compound  symmetry  method  theoretical least direct gap [eV]  theoretical band gap with spin-orbit coupling [eV]
Ra₂PoO₄  I4/mmm, No. 139  HSE06  0.95  0.19